cubic Y2O3 (space group Ia-3), F on O's site next to Zr on Y's site, charge +1, spin 1/2, on the Y site with 6 O at a mean 2.28 Å, about C1 symmetry, nucleus: Zr with 5 O at 2.06 to 2.25 Å, part of the defect and with the most spin by DD-PBE0 on HSE06 geometries (remark: not checked against measurements) -> quadrupole coupling eQVzz/h of ⁹¹Zr -82.5 MHz
a-SiO2 with OH coverage of 4.1 nm⁻², N atom (in C10H31N5Ta; bonded to H, 2 C and Ta) of reacted Ta(NMe2)5 (turned into C10H31N5Ta (with H from the slab, on O)), coverage 0.69 per nm² by r²SCAN ΔSCF on r²SCAN+rVV10 geometries (remark: not checked against measurements; one small patch, and a learned potential made the glass; the surface is metastable, as it has a lower form; other products may be lower) -> core-level N 1s binding-energy shift (relative to N bonded to 2 C and Ta in gaseous Ta(NMe2)5, a mean over 5 such atoms) 2.05 eV, initial-state part of the N 1s shift (relative to N bonded to 2 C and Ta in gaseous Ta(NMe2)5, a mean over 5 such atoms) 2.04 eV, final-state (screening) part of the N 1s shift (relative to N bonded to 2 C and Ta in gaseous Ta(NMe2)5, a mean over 5 such atoms) 0.01 eV
amorphous In-Ga-Zn-O (In:Ga:Zn = 1:4:1), O atom (bonded to 1 Ga and 2 Zn; 1.92 Å from the defect) at interstitial H (charge +1; as a hydroxyl; nearest metals Ga at 2.4 Å, Zn at 2.5 Å, In at 2.6 Å, In at 2.8 Å and Zn at 3.4 Å) by r2SCAN (remark: not checked against measurements; a learned potential made the glass; without the cell's charged background, about 0.2 eV higher per unit of positive charge; with the core hole its sign may differ) -> initial-state O 1s binding-energy shift (relative to its element's mean in the defect-free film) -0.04 eV, initial-state O 1s binding-energy shift (relative to the same atom without the defect) 0.32 eV
4H-silicon carbide, As(Si)–V(Si) complex, on the quasi-cubic site of Si and the quasi-cubic site of Si, net spin 2 μB at charge -1 and 1 μB at charge -2 by DD-r²SCAN (remark: the spin is unsure) -> mass-weighted displacement ΔQ between the charge states (-1/-2) 0.75 amu^½ Å, largest displacement of an atom between the charge states (-1/-2) 0.07 Å
single W atom adsorbed on a pseudomorphic Pt bilayer on Ru(0001) by RPBE (remark: the same calculation in r2SCAN+rVV10 missed its lab check on metal adatoms; the adatom is metastable, as it's lower once it enters or rearranges the surface; the added element's arrangement is assumed) -> adsorption energy from the free atom (negative if bound) -5.239 eV
Mo_W defect in freestanding single-layer 2H-WSe2 at +2% biaxial strain by rev-vdW-DF2 (remark: not checked against measurements) -> formation energy when neutral (from bcc Mo and bcc W) -0.39 eV
free-standing rutile (P42/mnm) TiO2(001) slab with 10 cation layers, 2×2 cell, with 4 × (O replaced by 2 F) on each face per 84 Å² cell by LDA on r²SCAN+rVV10 geometries (remark: not checked against measurements; these methods wrongly put other TiO2 phases below rutile) -> energy relative to the bulk rutile (P42/mnm) phase and free HF and H2O at 0 K -26.0 meV per cation
hydroxylated α-Al2O3(0001), with 15.3 bridging OH per nm², reaction O-H* + MnCp2 → O-Mn(C5H5)* + CpH (first ligand exchange), 1.37 nm² cell by HSE06-D3(BJ)//r²SCAN+rVV10 (remark: r2SCAN+rVV10 missed its lab check on barriers; a higher saddle may lie on the way; a spin crossing wasn't calculated; the saddle covers only a later part of the step) -> activation barrier (from the adsorbed state) 0.17 eV, transition-state energy (relative to the separated reactants) -0.45 eV
Mo in place of one Si atom 2.3 Å below the Mo/Si-terminated tetragonal MoSi2(110) surface by rev-vdW-DF2 (remark: this method missed its lab check on pure metals) -> substitution energy (Mo taken from solid Mo, Si returned to solid Si) 2.18 eV, segregation energy (from the like site 4.5 Å deep, negative if this site is favored) -0.82 eV
Re migration along the Σ5 (310)[001] symmetric tilt grain boundary in fcc Ir by PBEsol (remark: the same calculation in r2SCAN missed its lab check; may depend on the cell's width; not relaxed in its magnetic state) -> activation energy in the easiest direction minus the bulk's -2.71 eV, activation energy in the easiest direction minus the bulk's, plus the segregation energy -2.96 eV
ordered inverse spinel SnZn2O4 (space group P4_122), substitutional potassium on the zinc site, on the 4c site with 4 O neighbours at a mean 1.99 Å, in the growth that favours it most, with chemical potentials relative to the elements of -2.36 eV for K and -2.18 eV for Zn by r²SCAN with HSE06 band edges + a polaron self-interaction correction (remark: not converged with the cell's size; not checked against measurements) -> formation energy with Fermi level at valence band top (charge 0) 3.14 eV
amorphous In-Ga-Zn-O (In:Ga:Zn = 1:2:1), O atom (neighbours Ga at 1.78 Å (which has 4 O), Ga at 1.80 Å (4 O); 3.77 Å from the defect) at an O vacancy (charge 0; the missing O was bonded to 1 In and 2 Ga; nearest metals Ga at 1.4 Å, Ga at 1.5 Å, In at 3.3 Å, In at 3.4 Å and Ga at 3.5 Å) by r²SCAN with half a core hole (remark: such values missed their lab check; a learned potential made the glass; includes a lasting rearrangement of the glass) -> shift of the onset of the O K-edge absorption (relative to the same atom without the defect) -0.62 eV, shift of the centroid of the O K-edge absorption (relative to the same atom without the defect) -0.05 eV
HfO2(-111) (monoclinic, hydroxylated, terminal OH 2.3/nm², bridging OH 2.3/nm²), band of the C-C stretch of CH bonded to two C and Ru (the lower in wavenumber of 2 such; one mode per cell) at the reacting site after the step O-H* + RuCp2 → O-Ru(C5H5)* + CpH, 1.3 nm² cell by PBEsol (remark: not checked against measurements; the product may have lower forms; rough, from few k-points) -> infrared intensity (per cell, summed over both in-plane directions) 0.9 km/mol
R-type (parallel) bilayer GaSe sliding from the AbbA BccB state to the AbbA CaaC state, at -4% biaxial strain, sites lettered from the bottom, anions in capitals by LDA (remark: not checked against measurements) -> lattice constant (fixed at the lone layer's with this strain) 3.558 Å, change in the electrostatic potential step (vacuum above minus below) 49.1 mV, switchable 2D polarization (half the magnitude of the change in the vertical dipole per area) 0.218 pC/m, sliding barrier 10.94 meV per unit cell, sliding barrier per area 0.998 meV/Å², peak interlayer shear stress 249 MPa
splitting of surface-bound CH2NH into surface-bound CH2 and NH on the Si-terminated (210) face of HfSi (b shortest, a longest) by optB88-vdW//rev-vdW-DF2 (remark: the same calculation in rev-vdW-DF2 missed its lab check) -> activation barrier from the adsorbed reactant 1.23 eV, energy of the transition state relative to the gas-phase reactant -0.63 eV
zinc-blende SiGe, C(Si)–V(Ge) complex, an ordered alloy, net spin 0 μB at charge 0 and 1 μB at charge -1 by r2SCAN (remark: the same atoms are lower as another defect; the spin is unsure; may be a broken-symmetry spin state; such values missed their lab check) -> effective phonon energy (charge 0, along the 0/-1 configuration coordinate) 12 meV, effective phonon energy (charge -1, along the 0/-1 configuration coordinate) 15 meV
bilayer of GaSe-type Ga2SSe (S-Ga-Ga-Se from the bottom) on HfS2 sliding from AbC AccA to AbC BaaB stacking, sites lettered from the bottom, anions in capitals, strained to a common lattice by LDA (remark: not checked against measurements) -> lattice constant 3.593 Å, change in the electrostatic potential step (vacuum above minus below) -75.2 mV, switchable 2D polarization (half the magnitude of the change in the vertical dipole per area) 0.333 pC/m, sliding barrier (out of AbC AccA stacking) 21.82 meV per unit cell, sliding barrier per area (out of AbC AccA stacking) 1.952 meV/Å², sliding barrier (out of AbC BaaB stacking) 5.45 meV per unit cell
gaseous S(OH)(OtBu), name: (tert-butoxo)(hydroxo)sulfur by G0W0@ωB97X-D3(BJ)//ωB97X-D3(BJ) (remark: not checked against measurements) -> binding energy of occupied level 13 (counted from the highest, with levels of like energy grouped) 21.9 eV, binding energy of occupied level 14 (counted from the highest, with levels of like energy grouped) 22.7 eV, binding energy of occupied level 15 (counted from the highest, with levels of like energy grouped) 25.6 eV, binding energy of occupied level 16 (counted from the highest, with levels of like energy grouped) 31.5 eV, binding energy of occupied level 17 (counted from the highest, with levels of like energy grouped) 32.7 eV
reaction SiH3CH3* → CH3* + SiH3* on Si-terminated TaSi2(10-12) precovered with 7.9 CH3 per nm², 1.53 nm² cell by optB88-vdW//rev-vdW-DF2 (remark: the same calculation in rev-vdW-DF2 missed its lab check on clean surfaces' barriers; the layer has a lower arrangement that the search missed; the barrier may be too high, as the path starts above the reactants' lowest state; the surface itself rearranges; counts from the reactant's rearranged layer; the top may be too high, as its layer is in a higher form than the reactant's; further bonds break past the saddle) -> energy of the transition state relative to the gas-phase reactant 2.04 eV
TiN(100) (clean surface), N atom (bonded to H and 2 C, and to Ti of the surface) of intact adsorbed HNEtMe, coverage 0.86 per nm² by RPBE ΔSCF on r²SCAN+rVV10 geometries (remark: not checked against measurements; the hole is probably overscreened in this small cell) -> core-level N 1s binding-energy shift (relative to N bonded to H and 2 C in gaseous HNEtMe, after adding the adsorbate-free surface's work function) -1.07 eV
aqueous [Ca(C6H6O7)(H2O)5], dodecahedral, singlet, ligand bound by 1 alcohol OH and 2 carboxyl O, protonated at carboxyl O and coordinated alcohol O; ligand, in any protonation state: citrate by ωB97M-V/SMD//B3LYP-D4 with no outer waters -> HOMO energy -9.896 eV, LUMO energy (may be a diffuse state) 0.473 eV, continuum solvation energy -328.3 kJ/mol, dipole moment 33.13 D
amorphous In-Ga-Zn oxide (In:Ga:Zn = 4:2:3), In atom (with a share of the trapped electrons; neighbours O at 2.10, 2.22, 2.24, 2.37 and 2.45 Å; nearest metal In at 2.82 Å; 2.13 Å from the defect) at an O vacancy holding one H (charge -1; as H on metal; the missing O was bonded to 2 In and 2 Zn; nearest metals In at 1.7 Å, In at 2.1 Å, Zn at 2.3 Å, Zn at 2.3 Å and In at 3.2 Å) by r²SCAN ΔSCF (remark: not checked against measurements; a learned potential made the glass; metals trap two of the electrons, and in HSE06 such forms are almost never as stable as charge +1; without the cell's charged background, about 0.2 eV higher per unit of positive charge) -> core-level In 3d binding-energy shift (relative to its element's mean in the defect-free film) -0.23 eV
initially bare wurtzite ZnO(10-10), after replacing 1.5 O per nm² by 2 Cl each, 1.34 nm² cell by HSE06//r²SCAN+rVV10 -> highest occupied level of the slab's upper half (relative to vacuum) -7.49 eV, lowest unoccupied level of the slab's upper half (relative to vacuum) -4.73 eV
H2O on Ru/Si-terminated RuSi(110) (CsCl type) with 13.4 O/nm² precoverage, 0.97 nm² cell by rev-vdW-DF2 (remark: the surface itself rearranges; the layer has a lower arrangement that the search missed; may include a further rebuilding of the surface) -> net Bader charge on the adsorbate 0.03 e, work function change on adsorption -0.94 eV, highest harmonic wavenumber of the adsorbate 3598 cm-1
amorphous In-Ga-Zn-O (In:Ga:Zn = 2:1:3), O atom (bonded to 1 In and 3 Zn; to 1 In, 1 Ga and 2 Zn without the defect; 1.92 Å from the defect) at an O vacancy with two H 3.6 and 3.9 Å away (charge +2; as one H on metal and a hydroxyl; the missing O was bonded to 1 In and 3 Zn; the metals nearest to the vacant site are Zn at 1.7 Å, Zn at 2.2 Å, Zn at 2.2 Å, In at 2.5 Å and Zn at 3.0 Å) by LAK on r²SCAN geometries (remark: such values missed their lab check; a learned potential made the glass) -> quadrupole coupling C_Q of ¹⁷O 1.59 MHz
tetragonal strontium titanate (space group I4/mcm, No. 140), Os(Ti) defect, charge 0, spin 1, about C1 symmetry, nucleus: O with 1 Ti at 1.93 Å, 1 Os at 2.00 Å and 4 Sr at 2.72 to 2.81 Å, 2.0 Å from the atom with the most spin by PBEsol on HSE06 geometries (remark: some of the distortion may be the host's own) -> isotropic ¹⁷O hyperfine coupling a 0.20 MHz, axial ¹⁷O hyperfine coupling b (A∥ = a + 2b) -3.26 MHz, quadrupole coupling eQVzz/h of ¹⁷O -3.63 MHz, net spin on the atom (in its Voronoi cell) 0.058 electrons
amorphous In-Ga oxide (In:Ga = 3:1), In atom (neighbours O at 2.10, 2.17, 2.17, 2.23 and 2.23 Å; H at 1.92 Å; nearest metal In at 3.15 Å; 1.92 Å from the defect) at an O vacancy holding one H (charge +1; as H on metal; the missing O was bonded to 3 In and 1 Ga; nearest metals In at 2.1 Å, Ga at 2.2 Å, In at 2.2 Å, In at 2.5 Å and In at 3.4 Å) by LAK ΔSCF on r²SCAN geometries (remark: not checked against measurements; a learned potential made the glass; without the cell's charged background, about 0.2 eV higher per unit of positive charge) -> core-level In 3d binding-energy shift (relative to its element's mean in the defect-free film) -0.10 eV
a shorted capacitor of polar (Pca21) ZrO2 (001) between Al(110) electrodes, 8 cation planes thick, fcc Al strained to fit the film, abrupt single-domain model, polarization counted from cubic fluorite, polarized from bottom to top, with one O moved from the film's outermost layer into the electrode at the bottom interface, one per 80 Å², neutral cell, planes counted from the interface that the polarization points away from by r²SCAN+rVV10 (remark: not checked against measurements; the electrode is strained by up to 6.5%; an electrode reconstructed) -> density of states at the Fermi level in cation plane 1 0.12 per eV per cation, density of states at the Fermi level in cation plane 2 0.0069 per eV per cation, density of states at the Fermi level in cation plane 3 0.00086 per eV per cation, density of states at the Fermi level in cation plane 4 0.00013 per eV per cation, density of states at the Fermi level in cation plane 5 0.00017 per eV per cation, density of states at the Fermi level in cation plane 6 0.0024 per eV per cation
S diffusion along the Σ9 (114)[1-10] symmetric tilt grain boundary in bcc Mo by r2SCAN (remark: this method missed its lab check) -> segregation energy from its most stable site in bulk Mo (negative if bound) -2.85 eV
silicon (001) (clean, 2x1 reconstruction), band of the scissor of AsH2 bonded to Si (one mode per cell) at the reacting site after the step AsH3(g) → AsH2* + H* (at the two atoms of one dimer (bare Si and bare Ge)), 2.4 nm² cell by r²SCAN+rVV10 (remark: not checked against measurements; the product may have lower forms) -> infrared intensity (per cell, field normal to the surface) 0.5 km/mol
zircon-type hafnium silicate, Al(Si)–Si(Hf) complex, in its lowest form at each charge by DD-r²SCAN (remark: not checked against measurements) -> transition level above valence band (-1/-2) 6.45 eV, pressure coefficient of the transition level's height above the valence band (-1/-2) 73 meV/GPa, pressure coefficient of the transition level's depth below the conduction band (-1/-2) -48 meV/GPa
beta-gallium oxide, Ti(Ga)–V(O) complex, on the Ga site with 6 O neighbours at a mean 2.00 Å and the O site with 3 Ga neighbours at a mean 1.87 Å, net spin 1 μB at charge +2 and 0 μB at charge +1, in a metastable form at charge +2 by HISS (remark: one charge is never the lowest (negative U); the pair isn't bound at some charges; the host also self-traps holes; such barriers missed their lab check, and real ones can be far lower) -> classical capture barrier from the configuration-coordinate curves (hole capture at charge +1) 0.18 eV, Marcus capture barrier (hole capture at charge +1) 0.12 eV